Within transition-state theory on optB88-vdW//r2SCAN+rVV10 (no better than guessing on published processes), the initial uptake of HfCl4 after the inhibitor C6H6 (100 Pa; a full layer wherever it stays) on clean W(110) vs. a-Si3N4 bearing 4.3 NH2/nm² and 4.3 NH/nm² (gas-phase precursor at a pressure of 10 Pa) (remark: r2SCAN+rVV10 missed its lab check on sticking probabilities; first steps on ideal surfaces, not a film's selectivity; one patch of a glass that a learned potential made; the limits are for a further step that takes 1 s or no time; the slab has a lower form; this approach missed its lab check on selectivity; uptake on Si3N4 may be too high; uptake on W(110) is rough) is found to have a lower bound on the base-10 logarithm of the uptake rate on W(110) relative to Si3N4 at 150 °C of -13.7, a lower bound on the base-10 logarithm of the uptake rate on W(110) relative to Si3N4 at 250 °C of -14.5, a lower bound on the base-10 logarithm of the uptake rate on W(110) relative to Si3N4 at 350 °C of -15.0, a maximum log10 ratio of uptake rates, W(110) over Si3N4, at 150 °C (upper bound) of -1.4, a maximum log10 ratio of uptake rates, W(110) over Si3N4, at 250 °C (upper bound) of -2.1 and a maximum log10 ratio of uptake rates, W(110) over Si3N4, at 350 °C (upper bound) of -2.5.